{"formula": "Nb2Co8NiAl", "sg": "P3m1", "xc": "GGA-PBEsol", "formation energy [eV per atom]": -0.15}
{"formula": "Pd4NiAuSn2", "sg": "Pmmm", "xc": "GGA-PBEsol", "formation energy [eV per atom]": -0.39}
{"formula": "CsRbHg2SbP", "sg": "P-3m1", "xc": "vdW-DF3-opt1", "remark": "doubtful: it includes the strain energy of another functional's geometry", "formation energy [eV per atom]": -0.33}
{"formula": "ordered Sn0.5Ge1.5Pb5", "sg": "R3m", "xc": "BLYP", "remark": "doubtful: it includes the strain energy of another functional's geometry", "formation energy [eV per atom]": 0.18}
{"formula": "AgCo", "sg": "P4/mmm", "xc": "RPA@PBEsol", "remark": "doubtful: it includes the strain energy of another functional's geometry", "formation energy [eV per atom]": 0.39}
{"formula": "ordered Mo0.5W0.5Al5", "sg": "P312", "xc": "r²SCAN", "formation energy [eV per atom]": -0.23}
{"formula": "CsPbCO3F", "sg": "P-6m2", "xc": "r²SCAN", "formation energy [eV per atom]": -1.96}
{"formula": "HfCr2TiN2", "sg": "Pm", "xc": "SevenNet-l3i5 (machine-learned potential)", "formation energy [eV per atom]": -0.77}
{"formula": "Ti5NbCu6", "sg": "Immm", "xc": "r2SCAN+SOC", "formation energy [eV per atom]": -0.05}
{"formula": "SrZrSbAsO8", "sg": "Cm", "xc": "MS2", "remark": "doubtful: it includes the strain energy of another functional's geometry", "formation energy [eV per atom]": -2.16}
{"formula": "NiNb2S4Se2", "sg": "C2/m", "xc": "LDA", "remark": "doubtful: it includes the strain energy of another functional's geometry", "formation energy [eV per atom]": -0.95}
{"formula": "Ti4SeS3Te4", "sg": "Cm", "xc": "SevenNet-l3i5 (machine-learned potential)", "remark": "doubtful: it includes the strain energy of another functional's geometry", "formation energy [eV per atom]": -0.98}